Simulation summary

monoclinic CoFe₃Pa₂ [Cm]
functional: DFT (r2SCAN)
remark: the magnetic order is undecided
magnetic moment: 0.00 Bohr magnetons per atom

orthorhombic AsInTe [Pnma]
functional: rev-vdW-DF2
magnetic moment: 0.00 Bohr magnetons per atom

rhombohedral Co₃NiSi₄ [R3]
functional: DFT (r2SCAN)
magnetic moment: 0.00 Bohr magnetons per atom

Bi2Sb4Te9 [P-3m1]
functional: rev-vdW-DF2
magnetic moment: 0.00 Bohr magnetons per atom

orthorhombic MnS₂Zn [Pna2₁]
functional: hybrid DFT (HSE06)
magnetic moment: 0.00 Bohr magnetons per atom

orthorhombic AuBa [Cmcm]
functional: DFT (r2SCAN)
magnetic moment: 0.00 Bohr magnetons per atom

PtZn4 [I4/m]
functional: DFT (r2SCAN)
magnetic moment: 0.00 Bohr magnetons per atom

PtS [P6222]
functional: DFT (r2SCAN)
magnetic moment: 0.00 Bohr magnetons per atom

Ti5W3C8 [R-3m]
functional: DFT (r2SCAN)
magnetic moment: 0.00 Bohr magnetons per atom

monoclinic ordered W₀.₂₅Mo₀.₇₅Re [C2]
functional: DFT (r2SCAN)
magnetic moment: 0.00 Bohr magnetons per atom

orthorhombic CuMn₁₃Te₂₄Zn₁₀ [C222]
functional: r²SCAN+rVV10
magnetic moment: 0.29 Bohr magnetons per atom

monoclinic CaLaMoO₆V [P2₁]
functional: DFT (r2SCAN)
magnetic moment: 0.00 Bohr magnetons per atom

rhombohedral Al₃Te₅Tl [R32]
functional: DFT (r2SCAN)
magnetic moment: 0.00 Bohr magnetons per atom

orthorhombic AsS₃Sb [Cmc2₁]
functional: rev-vdW-DF2
magnetic moment: 0.00 Bohr magnetons per atom

tetragonal CaLaNa₆Te₂ [P4/nmm]
functional: DFT (r2SCAN)
magnetic moment: 0.00 Bohr magnetons per atom

orthorhombic Na₂NiO₄Pb [Pbcm]
functional: r²SCAN+U
magnetic moment: 0.00 Bohr magnetons per atom